{"formula": "hexagonal Pd₃Fe", "sg": "#194", "xc": "EAM (force field)", "G_VRH [GPa]": 53.12, "polycrystalline Young's modulus (Hill) [GPa]": 145.8, "C11 [GPa]": 285.2, "C12 [GPa]": 169.8, "C13 [GPa]": 132.1, "C33 [GPa]": 281.3}
{"formula": "monoclinic CsO₂I", "sg": "#15", "xc": "GGA-PBEsol", "calculated density [g/cm3]": 5.306, "⟨dNN⟩ [Å]": 2.154, "cell length a [Å]": 7.522, "unit-cell edge length b [Å]": 7.620, "c lattice constant [Å]": 7.229, "angle between the a and c axes of the conventional cell [°]": 118.2}
{"formula": "trigonal Sr₃ZnBi₂O₉", "sg": "#164", "xc": "r²SCAN", "cell volume per atom [Å³/atom]": 14.0}
{"formula": "1T-SiTe₂", "case": "[11̄00] axis strained uniaxially by -1.2%", "xc": "MN15-L", "computed band gap [eV]": 0.00}
{"formula": "GaAlPSb", "sg": "P3m1", "case": "+3.38% shear strain between [0001] and [11-20]", "xc": "GGA-PBEsol", "lowest zone-centre optic mode frequency (negative when imaginary) [cm-1]": 51.30}
{"formula": "trigonal Hf₃TeS₅", "sg": "#157", "xc": "rev-vdW-DF2", "E_f [eV per atom]": -1.56}
{"formula": "tetragonal NiSiP₂", "sg": "#115", "case": "+1% (001) biaxial strain", "xc": "GGA-PBEsol", "computed band gap [eV]": 0.00}
{"formula": "Ta2NbC3", "sg": "Cmmm", "xc": "r²SCAN", "cell volume per atom [Å³/atom]": 11.2}
{"formula": "Hf2TiW3C2", "sg": "P3m1", "case": "+2.25% biaxial strain in the (0001) plane, other dimensions held", "xc": "SCAN+rVV10", "N(E) within ~0.2 eV of EF [states/eV per atom]": 0.930}
{"formula": "P", "sg": "P42/mnm", "xc": "r2SCAN+rVV10", "589 nm reflectivity [%]": 63.85, "refractive index at 589 nm": 4.451, "k at 589 nm": 4.421, "refractive index at 193 nm": 1.183, "k at 193 nm": 2.263, "lab value": "P (yellow, I-43m): refractive index = 2.1442 (at 589 nm, 298 K)"}
{"formula": "Sc2Cr2CSi2", "sg": "C2/m", "case": "at 4 GPa", "xc": "r²SCAN", "cell volume per atom [Å³/atom]": 13.9}
{"formula": "monoclinic MgCrF₅", "sg": "#15", "case": "at the lattice parameters of MnCrF₅", "xc": "HSE", "net magnetic moment μ [μB/atom]": 0.43}
{"formula": "titanite-type CaSi₂O₅", "sg": "#15", "xc": "PBEsol+D3", "mh* (harmonic average over directions) [m0]": 2.337}
{"formula": "monoclinic MoZrVTe₆", "sg": "#8", "xc": "HSE", "remark": "doubtful: it includes the strain energy of another functional's geometry", "E_f [eV per atom]": -0.50}
{"formula": "orthorhombic C₃H₃IO₂", "sg": "#64", "case": "under 1.5 GPa pressure", "xc": "r2SCAN+rVV10", "mh* (harmonic average over directions) [m0]": 2.304}
{"formula": "tetragonal WCo₃CuAl₃", "sg": "#99", "xc": "MACE-MPA-0 (machine-learned potential)", "C44 [GPa]": 117.9, "Poisson's ratio νH in the Hill approximation": 0.389}